According to optB88-vdW, RuIrPbO6 (P312) (at 8 GPa) has a net magnetic moment μ of 0.07 Bohr magnetons per atom.